DFT results

When the intermediate in the aqueous cleavage of the Si-O bond of Si(OH)F2-OSiH3 (a cluster model of SiO2) by HF with HCl (3 further explicit waters, etchant at 1 mol/L, its parts already together, associative path; at this point: adduct) is calculated with B3LYP-D4/C-PCM, the interatomic distance r(Si-O) for the bond to the departing group is 1.681 Å.
We ran B3LYP-D4/C-PCM on the SiO2 model cluster Si(OH)3-OSiH3 at the first transition state of its silicon–oxygen bond cleavage by HF in aqueous medium (1 further explicit water, etchant at 1 mol/L, associative path; at this point: Si-F forms and 2 H transfers) and found that its interatomic distance r(Si-O) for the bond to the departing group is 1.681 Å, its magnitude of the imaginary wavenumber is 187 cm-1, its incipient Si–F bond length is 2.031 Å and its ∠(forming bond, bond to LG) is 179 degrees.
We ran B3LYP-D4/C-PCM on the second transition state in the aqueous cleavage of the Si-O bond of SiF3-OSi(OH)3 (a cluster model of SiO2) by H3PO4 (3 further explicit waters, etchant at 1 mol/L, associative path; at this point: Si-O forms) and found that its interatomic distance r(Si-O) for the bond to the departing group is 1.661 Å, its magnitude of the imaginary wavenumber is 69 cm-1, its incipient Si–O bond length is 2.840 Å and its ∠(forming bond, bond to LG) is 75 degrees.
We ran B3LYP-D4/C-PCM on the first transition state in the aqueous cleavage of the Si-O bond of Si(C3H7)(OH)2-OSiH3 (a cluster model of a low-k film or a silane's monolayer) by acid hydrolysis with H3O⁺ (3 further explicit waters, etchant at 1 mol/L, associative path; at this point: Si-O forms and 2 H transfers) and found that its interatomic distance r(Si-O) for the bond to the departing group is 1.819 Å, its magnitude of the imaginary wavenumber is 210 cm-1, its incipient Si–O bond length is 2.059 Å and its ∠(forming bond, bond to LG) is 175 degrees.
We ran ωB97X-D3(BJ) on the reactant complex of the gas-phase reaction CH3C(O)OH + Si(CH3)(OSiH3)3 → CH4 + Si(OSiH3)3(OC(O)(CH3)) (singlet; second reactant: a molecular model of a methyl; surface modeled: a low-k organosilicate) and found that its d(Si–O) for the bond formed by the reaction is 3.29 Å and its Mayer bond order of the new Si–O bond made by the reaction is 0.04.
When the second intermediate in the aqueous cleavage of the Si-O bond of Si(OH)3-OAl(OH)3⁻ (a cluster model of a silicate of Al) by HF (3 further explicit waters, etchant at 1 mol/L, associative path; at this point: adduct) is calculated with B3LYP-D4/C-PCM, the interatomic distance r(Si-O) for the bond to the departing group is 1.840 Å, the Si–F distance to the incoming group is 1.725 Å and the angle θ between the newly formed bond and the bond to the leaving group (LG) is 177 degrees.
When the second intermediate in the aqueous cleavage of the Si-O bond of Si(OPO(OH)2)(OSiH3)2-OSiH3 (a cluster model of SiO2) by HF with H3O⁺ (3 further explicit waters, etchant at 1 mol/L, its parts already together, associative path; at this point: adduct) is calculated with B3LYP-D4/C-PCM, the interatomic distance r(Si-O) for the bond to the departing group is 1.912 Å, the Si–F distance to the incoming group is 1.708 Å and the angle θ between the newly formed bond and the bond to the leaving group (LG) is 177 degrees.
When the fourth transition state in the aqueous cleavage of the Si-O bond of SiF3-OSO2OH (a cluster model of SiO2 in sulfuric acid) by F⁻ (3 further explicit waters, etchant at 1 mol/L, associative path; at this point: Si-O breaks) is calculated with B3LYP-D4/C-PCM, the interatomic distance r(Si-O) for the bond to the departing group is 2.168 Å and the magnitude of the imaginary wavenumber is 35 cm-1.
We ran B3LYP-D4/C-PCM on the third transition state in the aqueous cleavage of the Si-O bond of Si(OH)2F-OSi(OH)3 (a cluster model of SiO2) by HF with HCl (3 further explicit waters, etchant at 1 mol/L, its parts already together, associative path; at this point: Si-O breaks) and found that its interatomic distance r(Si-O) for the bond to the departing group is 2.150 Å and its magnitude of the imaginary wavenumber is 87 cm-1.
When the first transition state in the aqueous cleavage of the Si-O bond of Si(OH)3-OB(OH)2 (a cluster model of borosilicate glass) by water (3 further explicit waters, in pure water, associative path; at this point: Si-O forms) is calculated with B3LYP-D4/C-PCM, the interatomic distance r(Si-O) for the bond to the departing group is 1.692 Å, the magnitude of the imaginary wavenumber is 136 cm-1, the incipient Si–O bond length is 2.247 Å and the ∠(forming bond, bond to LG) is 177 degrees.
We ran B3LYP-D4/C-PCM on aqueous-phase SiF3-OH (before the bond indicated by the dash is attacked) and found that its interatomic distance r(Si-O) for the bond to the departing group is 1.594 Å.
When the second transition state in the aqueous cleavage of the Si-O bond of SiF2-O in the ring SiF2O(SiH2O)3 (a cluster model of SiO2) by HF (3 further explicit waters, etchant at 1 mol/L, associative path; at this point: Si-O forms) is calculated with B3LYP-D4/C-PCM, the interatomic distance r(Si-O) for the bond to the departing group is 1.672 Å, the magnitude of the imaginary wavenumber is 86 cm-1, the incipient Si–O bond length is 3.010 Å and the ∠(forming bond, bond to LG) is 178 degrees.
We ran B3LYP-D4/C-PCM on the TS3 structure on the aqueous-phase pathway for Si–O scission of Si(OSiH3)2F-OSiH3 (a molecular model of SiO2) by the NH2O⁻ anion (3 further explicit waters, etchant at 1 mol/L, associative path; at this point: Si-O breaks) and found that its interatomic distance r(Si-O) for the bond to the departing group is 2.720 Å and its magnitude of the imaginary wavenumber is 72 cm-1.
We ran B3LYP-D4/C-PCM on the second transition state in the aqueous cleavage of the Si-O bond of Si(OH)2-O in the ring Si(OH)2O(SiH2O) (a cluster model of strained SiO2) by HF with H3O⁺ (3 further explicit waters, etchant at 1 mol/L, its parts already together, associative path; at this point: Si-O breaks and H transfer) and found that its interatomic distance r(Si-O) for the bond to the departing group is 1.926 Å and its magnitude of the imaginary wavenumber is 372 cm-1.
When the intermediate in the aqueous cleavage of the Si-O bond of SiH2(OSiH3)-OSiH3 (a cluster model of hydrogen silsesquioxane) by water (helped by H3PO4) (3 further explicit waters, etchant at 1 mol/L, associative path; at this point: adduct) is calculated with B3LYP-D4/C-PCM, the interatomic distance r(Si-O) for the bond to the departing group is 1.832 Å.
When the precursor complex for gas-phase conversion of Si(CH3)3(OCH3) and SiF(OSiH3)3 into SiF(CH3)3 and Si(OCH3)(OSiH3)3 (singlet; second reactant: a molecular model of a fluoride; surface modeled: silica) is calculated with ωB97X-D3(BJ), the silicon–oxygen distance for the bond that the reaction cleaves is 1.67 Å, the Si-O MBO (bond broken on reaction) is 1.02, the silicon–fluorine distance for the bond that the reaction cleaves is 1.59 Å, the Si-F MBO (bond broken on reaction) is 1.13, the d(Si–F) for the bond formed by the reaction is 3.47 Å and the Mayer bond order of the new Si–F bond made by the reaction is 0.00.
We ran B3LYP-D4/C-PCM on the second intermediate in the aqueous cleavage of the Si-O bond of SiF2-O in the ring SiF2O(SiH2O)4 (a cluster model of SiO2) by HF with H3O⁺ (3 further explicit waters, etchant at 1 mol/L, its parts already together, associative path; at this point: adduct) and found that its interatomic distance r(Si-O) for the bond to the departing group is 1.888 Å.
We ran ωB97X-D3(BJ) on gaseous Si(O)MeF⁻ (doublet, anion of: fluoro(methyl)oxosilicon) and found that its d(Si–O) is 1.557 Å, its d(Si–C) is 1.915 Å, its d(Si–F) is 1.667 Å, its bond angle ∠(C–Si–F) is 100 degrees, its bond angle ∠(C–Si–O) is 116 degrees and its bond angle ∠(F–Si–O) is 116 degrees.
When the fifth transition state in the aqueous cleavage of the Si-O bond of Si(NH2)2(OH)-OSiH3 (a cluster model of silicon oxynitride) by acid hydrolysis with H3O⁺ (3 further explicit waters, etchant at 1 mol/L, associative path; at this point: 3 H transfers) is calculated with B3LYP-D4/C-PCM, the interatomic distance r(Si-O) for the bond to the departing group is 1.788 Å and the magnitude of the imaginary wavenumber is 526 cm-1.
When the transition state for Si(OCH3)3(CH2CH2CH3) + Si(CH3)(OSiH3)3 → Si(CH3)(OCH3)2(CH2CH2CH3) + Si(OCH3)(OSiH3)3 in the gas phase (singlet path; second reactant: a molecular model of a methyl; surface modeled: a low-k organosilicate) is calculated with ωB97X-D3(BJ), the d(Si–O) of the forming bond is 1.79 Å and the Mayer bond order of the incipient Si···O bond is 0.77.
When the first transition state in the aqueous cleavage of the Si-O bond of Si(OH)2-O in the ring Si(OH)2O(Si(OH)2O)2 (a cluster model of strained SiO2) by H3PO4 (3 further explicit waters, etchant at 1 mol/L, associative path; at this point: Si-O forms and H transfer) is calculated with B3LYP-D4/C-PCM, the interatomic distance r(Si-O) for the bond to the departing group is 1.653 Å, the magnitude of the imaginary wavenumber is 103 cm-1, the incipient Si–O bond length is 2.129 Å and the ∠(forming bond, bond to LG) is 85 degrees.
We ran B3LYP-D4/C-PCM on the second intermediate in the aqueous cleavage of the Si-O bond of Si-OH at a corner of the cage Si4O6, whose other corners bear H (a cluster model of SiO2) by HF with H3O⁺ (3 further explicit waters, etchant at 1 mol/L, its parts already together, associative path; at this point: adduct) and found that its interatomic distance r(Si-O) for the bond to the departing group is 1.877 Å, its Si–F distance to the incoming group is 1.621 Å and its angle θ between the newly formed bond and the bond to the leaving group (LG) is 83 degrees.
We ran B3LYP-D4/C-PCM on the second intermediate in the aqueous cleavage of the Si-O bond of Si(OH)3-OSi(OH)3 (a cluster model of SiO2) by water (helped by H2SO4) (3 further explicit waters, etchant at 1 mol/L, its parts already together, associative path; at this point: adduct) and found that its interatomic distance r(Si-O) for the bond to the departing group is 1.961 Å.
We ran B3LYP-D4/C-PCM on the first transition state in the aqueous cleavage of the Si-O bond of Si(OH)3-OZr(OH)3 (a cluster model of a silicate of Zr) by water (helped by H3PO4) (3 further explicit waters, etchant at 1 mol/L, associative path; at this point: Si-O forms) and found that its interatomic distance r(Si-O) for the bond to the departing group is 1.668 Å, its magnitude of the imaginary wavenumber is 143 cm-1, its incipient Si–O bond length is 2.249 Å and its ∠(forming bond, bond to LG) is 85 degrees.